TiSi2O6 in C2, uniaxial strain ∥ [010]: -1% | DFT-r2SCAN (remark: doubtful) | electron effective mass m*: 6.99 m₀
PtK2C2 in P-3m1, (0001)-plane biaxial strain: +2% | DFT-PBEsol (remark: doubtful: the differences between the cells may be largely numerical noise or rounding) | electron effective mass m*: 0.23 m₀
ZnCdCs2O3 in Pc, (100)-plane biaxial strain: +3% | DFT-PBEsol | electron effective mass m*: 0.18 m₀
Al12As9SbP2 in Pm, (010)-plane biaxial strain: -1.2% | DFT-PBEsol | electron effective mass m*: 0.31 m₀
Ti2BaO5 in C2/m, (001)-plane biaxial strain: -3% | DFT-r2SCAN | electron effective mass m*: 0.84 m₀
CdZnMg4O6 in Pm, (001)-plane biaxial strain: +1% | mBJ | electron effective mass m*: 0.39 m₀
TiZrSn2O6 in P4mm | LAK (remark: doubtful) | electron effective mass m*: 1.31 m₀
monoclinic ZrLi2O3, (001)-plane biaxial strain: -3% | DFT-PBE | electron effective mass m*: 0.74 m₀
InYO3 in R32 | WC | electron effective mass m*: 0.32 m₀
SnSi4C5 in I-4m2, -1.5% biaxial strain in the (100) plane | GFN1-xTB (tight binding) | electron effective mass m*: 0.44 m₀
Al3InZn2O8 in R-3m | SCAN | electron effective mass m*: 0.32 m₀
19H-SiC in P3m1, +1.5% biaxial strain in the (11-20) plane | DFT-r2SCAN | electron effective mass m*: 0.42 m₀ [experiment: unstrained SiC (6H, P63mc): electron mass = 0.69 m_e]